Formula  Space group  System  Functional  Remark  Result
Rh  Fm-3m  P on Rh's site  r²SCAN  the same calculation in PBEsol missed its lab check  elastic dipole P, with Pij = P δij (positive for expansion of the host) -3.1 eV
Si (silicon)  -  substitutional cobalt impurity, in its lowest form at each charge  HSEsol  -  principal value of the isotropic elastic dipole tensor, P, for q = -2 and EF = E_VBM (positive = expansive) -1.1 eV
TiN (titanium nitride)  -  lithium at the titanium position  PBEsol  not checked against measurements  elastic dipole P, with Pij = P δij (positive for expansion of the host) -3.7 eV
zinc-blende SiGe  F-43m  Zn on Si's site, an ordered alloy, in its lowest form at each charge  r²SCAN  not checked against measurements  principal value of the isotropic elastic dipole tensor, P, for q = -2 and EF = E_VBM (positive = expansive) 1.4 eV
CaF2-type nickel disilicide  -  aluminum at the silicon position  r²SCAN  not checked against measurements  elastic dipole P, with Pij = P δij (positive for expansion of the host) 0.3 eV
W (tungsten)  -  substitutional molybdenum impurity  RPBE  the same calculation in PBEsol missed its lab check  elastic dipole P, with Pij = P δij (positive for expansion of the host) -0.6 eV
β-nickel monoaluminide  -  beryllium at the aluminum position  PBEsol  not checked against measurements  elastic dipole P, with Pij = P δij (positive for expansion of the host) -5.7 eV
Au  Fm-3m  Ag on Au's site  PBEsol  this method missed its lab check  elastic dipole P, with Pij = P δij (positive for expansion of the host) -0.5 eV
B2 ruthenium aluminide  -  vanadium at the aluminum position  PBEsol  not checked against measurements  elastic dipole P, with Pij = P δij (positive for expansion of the host) -0.6 eV
C  Fd-3m  Sc on C's site, in its lowest form at each charge  DD-r2SCAN  -  principal value of the isotropic elastic dipole tensor, P, for q = -1 and EF = E_VBM (positive = expansive) 40.3 eV
B1 zirconium nitride  -  helium interstitial defect, in the lowest form on its migration path  RPBE  not checked against measurements  elastic dipole P, with Pij = P δij (positive for expansion of the host) 8.5 eV